Simulation summary

gaseous Hf(NMe2)(OH)2, name: (dimethylamido)dihydroxohafnium
functional: G0W0@ωB97X-D3(BJ)//ωB97X-D3(BJ)
remark: not checked against measurements
ionisation energy of occupied level 7, counted from the highest, degenerate levels grouped: 12.9 eV
ionisation energy of occupied level 8, counted from the highest, degenerate levels grouped: 13.7 eV
ionisation energy of occupied level 9, counted from the highest, degenerate levels grouped: 14.9 eV
ionisation energy of occupied level 10, counted from the highest, degenerate levels grouped: 15.3 eV
ionisation energy of occupied level 11, counted from the highest, degenerate levels grouped: 15.5 eV
ionisation energy of occupied level 12, counted from the highest, degenerate levels grouped: 16.1 eV